| Formula | System | Functional | Remark | Arrhenius activation energy of molecular desorption at 250 °C [eV] | log₁₀ of the Arrhenius prefactor for desorption of the intact molecule, in s⁻¹, at 250 °C | log10 of the molecular desorption rate constant in s⁻¹ at 150 °C | log10 of the molecular desorption rate constant in s⁻¹ at 250 °C | log10 of the molecular desorption rate constant in s⁻¹ at 350 °C | log10 of the molecular desorption rate constant in s⁻¹ at 450 °C |
|---|---|---|---|---|---|---|---|---|---|
| a-TiO2 (4.1 OH/nm²) | tricarbonyl(cycloheptatriene)molybdenum adsorbed, surface cell area 1.46 nm² | transition-state theory on r2SCAN+rVV10 | not checked against measurements; one patch of a glass that a learned potential made | 0.98 | 18.4 | 6.6 | 8.9 | 10.4 | 11.5 |